Calculated properties

Compound, Symmetry, Case, Method, Remark, Result
Br1 Cl4 Cu1 Te1, C2, -, r²SCAN+U+rVV10, -, bulk modulus B 19 GPa
As4 Br2 Cl4 F7 O1 Rb3, P1, -, DFT-HSE06, without LO-TO splitting, ω_max(Γ) 796 cm⁻¹
K2HgCl4, Cmmm, -, r²SCAN+rVV10, -, theoretical density 3.07 g/cm³; formation energy ΔE_cp relative to the most competing phases 45 meV/atom; energy of cohesion 2.77 eV per atom
K2Cu4O3, I4/mmm, -, r²SCAN+U, -, theoretical density 4.16 g/cm³; formation energy ΔE_cp relative to the most competing phases 66 meV/atom
As9 Os4 P3 Th1, R3, -, DFT-r2SCAN, -, rigidity modulus 110 GPa; Young's modulus of elasticity 266 GPa
potassium beryllium arsenide (KBeAs), P63/mmc, "wavelength: 630, thickness: 600, diameter: 10, bias: 0.5, gap: HSE06, bands: semilocal", "HSE06, with r²SCAN's spin-orbit correction", -, theoretical absorber energy bandgap (E_g) in the photodiode 1.63 eV
lithium silver fluoride (Li3Ag2F4), P-3m1, -, DFT-r2SCAN, -, bulk modulus B 85 GPa
nickel chromium oxide (NiCrO3), P-1, -, r²SCAN+U, -, rigidity modulus 100 GPa; Young's modulus of elasticity 257 GPa
lithium gallium tin phosphide (LiGa3SnP4), P3m1, (01-16) surface plane, r²SCAN+rVV10, may be polar, surface energy γ 0.95 J/m2
barium strontium molybdenum oxide (Ba2SrMoO6), P21/c, element: Sr, "r²SCAN+U, harmonic", -, r2SCAN+U rms vibrational amplitude of Sr per Cartesian direction at 298 K 0.079 Å
Sr2HgTaO6, P-1, (011) surface, r²SCAN+D3, perhaps lowered by a distortion, surface energy γ 0.98 J/m2
As1 Te2 Th1, Cmcm, -, r²SCAN+rVV10, -, formation energy per atom -0.97 eV per atom
Rh1 Si1 Te1, P21/c, "gap: own, wavelength: 2000, thickness: 500", r²SCAN with independent particles and HSEsol's gap, -, variation of the optical absorption onset with polarisation 0.06 eV; α at λ = 2000 nm 0.00 per μm; theoretical maximum solar cell efficiency for a film 500 nm thick 23.5 %; IPA optical dielectric constant 17.75
zinc manganese oxide (Zn3MnO4), P-43m, temperature: 300, Boltzmann equation in r²SCAN+U, without scattering by spins, "average κ_lat (r2SCAN+U, 300 K) 33.7 W/(m·K); κ_lat along the lowest-conductivity axis (T = 300 K, BTE, r²SCAN+U) 33.72 W/(m·K); lattice thermal conductivity anisotropy κ_max/κ_min at room temperature (r2SCAN+U, BTE) 1.00"
Ga2 In2 Si1 Te4, C2, "temperature: 600, bands: hse06, carriers: electrons, doping: 19", "strained cells' levels (r²SCAN, without spin-orbit coupling)", -, deformation potential constant E_1 for electrons 3.5 eV
L12 VNi3, -, -, DFT-r2SCAN, -, total magnetic moment per atom 0.00 μB/atom
Cd2 I1 P1, P41212, -, Boltzmann equation in the hybrid HSE06, -, average phonon linewidth-to-frequency ratio at room temperature from the Boltzmann transport equation with HSE06 33.00 %
lithium palladium hydride (Li2PdH4), I4/mmm, -, r²SCAN+rVV10, -, theoretical density 3.20 g/cm³; energy of cohesion 2.77 eV per atom
Ga-Bi compound Ga5Bi2, R-3m, -, r²SCAN+D4, -, "current spin polarization (I_maj − I_min)/(I_maj + I_min) 0.00 %; Fermi velocity (RMS average) 10.68 10⁵ m/s; ħω_p,a 9.01 eV; plasma frequency along the b axis 9.01 eV; Drude plasma frequency for E ∥ c 4.16 eV; ħω_p (minimum over directions) 4.16 eV"
Ca4 S1 Sb2, I-42d, -, r²SCAN+rVV10, -, total magnetic moment per atom 0.00 μB/atom
Mg-Cu-Cd compound MgCu5Cd4, P4/mmm, (105) surface plane, DFT-r2SCAN, -, surface energy γ 1.03 J/m2
lithium magnesium nickel oxide (Li2MgNiO4), P2/c, -, DFT-r2SCAN, -, total magnetic moment per atom 0.00 μB/atom
mercury aluminum tin fluoride (Hg3AlSn2F9), C2/m, -, B3LYP, -, formation energy per atom -2.31 eV per atom
V-Re-Mn compound V2ReMn, P4/mmm, -, DFT-r2SCAN, -, largest site-resolved magnetic moment 2.76 μ_B; saturation magnetisation μ_0M_s 0.10 T; magnitude of the spin polarisation P at the Fermi energy 15 %